Computed values

formula & space group & system & method & remark & A_iso(⁴⁷Ti) [MHz] & A_dip(⁴⁷Ti) (A∥ = A_iso + 2A_dip) [MHz] \\
\hline
rutile TiO2 & P42/mnm & Cu on Ti's site, charge -1, spin 1, about D2h symmetry, nucleus: Ti with 6 O at 1.92 to 2.00 Å, 3.54 Å from the atom with the most spin, mean of 4 alike & DD-PBE0 on HSE06 geometries & hardly checked against measurements for such a metal & -0.29 & -0.27 \\